DFT results

* gaseous BH3(PMe3), name: trihydrido(trimethylphosphine)boron: ωB97M-V//ωB97X-D3(BJ) (remark: not checked against measurements) ionisation energy (vertical) 9.97 eV, adiabatic IE 8.73 eV
* F on O's site in amorphous In-Ga-Zn oxide (In:Ga:Zn = 1:3:6), at an O site originally bonded to Zn at 1.93 Å, Zn at 1.98 Å, Zn at 2.00 Å, Zn at 2.11 Å, Fermi level at the conduction band minimum, against ½F2 and ½O2: HISS (remark: a learned potential made the glass; not checked against measurements; one site in one model) E^f (q = +1) -0.31 eV, E^f (q = -1) 0.39 eV
* Ta-doped polar orthorhombic (Pca2_1) HfO₂ with Ta on 12.5% of the cation sites and compensating vacancies on 3.12% of the cation sites, stress-free, one quasi-random Hf27Ta4O64 cell, uniform polarization reversal with the polar and spacer layers swapping roles: DFT (PBEsol) (remark: the same calculation in r2SCAN+rVV10 missed its lab check; real films switch at far lower fields) E_c (intrinsic, max. path slope, forward) 11.4 MV/cm, E_c,int from the path's maximum slope, backward direction 17.1 MV/cm
* beta-silicon nitride, Ti_Si center, net spin 1 μB at charge -1 and 2 μB at charge -2: HISS (remark: such values missed their lab check) vertical optical ionization energy, electron to the conduction band, initial charge state -2 1.58 eV, vertical transition energy for radiative hole capture, initial charge state -2 5.04 eV
* the gas-phase dissociative ionization e⁻ + SiF(OMe)2 → SiF(OMe)⁺ + OCH3 + 2 e⁻: ωB97M-V//ωB97X-D3(BJ) (remark: not checked against measurements) reaction threshold energy from thermochemistry at 0 K 12.13 eV
* indium zinc oxide (amorphous, 1 In per 5 Zn), O atom (bonded to 4 Zn; 2.70 Å from the defect) at interstitial H (charge +1; as a hydroxyl; nearest metals Zn at 2.4 Å, Zn at 2.5 Å, Zn at 2.6 Å, Zn at 2.6 Å and Zn at 2.7 Å): DFT (r2SCAN) (remark: not checked against measurements; a learned potential made the glass; includes a lasting rearrangement of the glass; without the cell's charged background, about 0.2 eV higher per unit of positive charge; with the core hole its sign may differ) O 1s binding energy shift without final-state effects, relative to the O average in the defect-free film -0.47 eV, initial-state contribution to the O 1s binding energy shift, referenced to the same atom with no defect present 0.16 eV
* pristine α-Al₂O₃(0001), S atom (bonded to 2 H, and to Al of the surface; donating an H bond to O) of intact adsorbed H2S, coverage 0.73 per nm²: PBEsol ΔSCF on r²SCAN+rVV10 geometries (remark: its lab check passed, but had no case like this; at best metastable, as a reacted form is lower) E_B(S 2p3/2) (adsorbate-free surface E_vac = 0, calibrated to one experimental line) 169.91 eV
* perovskite SrTiO3 with 1 La for Sr and 1 Sc for Ti in 8 formula units, one quasi-random cell, stress-free, space group R3, pseudocubic axes a ≤ b ≤ c: PBEsol on r²SCAN+rVV10 geometries (remark: not checked against measurements) mean Born effective charge Z*_aa of Ti 6.66 e, ⟨Z*_bb⟩ of Ti 6.66 e, site-averaged BEC of Ti along c 6.66 e, mean Born effective charge Z*_aa of Sc 4.98 e, ⟨Z*_bb⟩ of Sc 4.98 e, site-averaged BEC of Sc along c 4.98 e
* gas-phase reaction SiH2(NEt2)2 → Si(NEt2)2 + H2: transition-state theory on ωB97M(2)//PBE0-D3(BJ) (remark: not checked against measurements) log10 of the high-pressure-limit rate constant in s⁻¹ at 200 °C -20.7, log10 of the high-pressure-limit rate constant in s⁻¹ at 300 °C -14.8, log10 of the high-pressure-limit rate constant in s⁻¹ at 400 °C -10.6
* Cu(111)/Ru(0001) interface (fcc/hcp), listed from the bottom up, coherent, strained by up to 3.5%, close-packed rows parallel: RPBE (remark: the same calculation in r2SCAN missed its lab check; an idealized interface) interfacial work of adhesion, Ru overlayer on Cu 2.91 J/m²
* free-standing (101) slab of polar orthorhombic (Pca21) HfO₂ with 12 cation layers, polar axis c, with 1 × (F⁻ added on the positive face and O replaced by F on the negative face) per 36 Å² cell: r²SCAN+rVV10 (remark: the same calculation in HSE06 missed its lab check; the k-mesh can miss a band edge) ionisation energy I from bulk E_v at the surface with positive bound charge 7.08 eV, bulk-referenced IP on the negative side of the polarization 7.48 eV
* a Si dangling bond (backed by two O and one Si) near the interface of SiO2 on Si(001) (model 2), 0.9 Å into the amorphous SiO2 from interface 1, total charge 0, reaction: Si-H + HF → Si-F + H2: r²SCAN + transition-state theory with a kT/h prefactor (remark: one path at one site in one model; not checked against measurements) decadic logarithm of the ZPVE-corrected rate constant of the reverse reaction in s⁻¹ at 125 °C -21.0, decadic logarithm of the ZPVE-corrected rate constant of the reverse reaction in s⁻¹ at 400 °C -6.9
* Cl-precovered (10.3 atoms/nm²), Si-terminated C54-TiSi₂(111) with adsorbed Si₃H₈, 1.36 nm² cell: r²SCAN+rVV10//rev-vdW-DF2 (remark: the same calculation in rev-vdW-DF2 missed its lab check on clean surfaces; the surface itself rearranges; the layer rearranges into a lower form than its reference; an adsorbed state may be short-lived; it may split as it lands; the layer has a lower arrangement that the search missed; may include a further rebuilding of the surface; it binds differently on the clean surface) change in adsorption energy relative to the clean surface (positive = weaker binding) 0.48 eV
* oxygen vacancy in amorphous mixed In–Ga oxide, metal ratio In:Ga = 3:1, 180-atom sample no. 3: HSE06 + transition-state theory with r²SCAN prefactors (remark: a learned potential made the glass; not checked against measurements) log₁₀(D / cm² s⁻¹) at 200 °C for E_F = E_CBM, including trapping at q = 0 -14.9, log₁₀(D / cm² s⁻¹) at 300 °C for E_F = E_CBM, including trapping at q = 0 -12.5
* indium(III) antimonide-I, Cr_In center: hybrid DFT (HSE06) (remark: this method missed its lab check) maximum stable charge state 0.00 e, minimum stable charge q_min -1 e
* the gas-phase dissociation Hf(OMe)3(SMe)⁻ → Hf(OMe)3⁻ + SMe: ωB97M-V//ωB97X-D3(BJ) (remark: not checked against measurements; the ion is at best metastable; a dipole-bound anion wouldn't show in this basis) D(0 K) 3.19 eV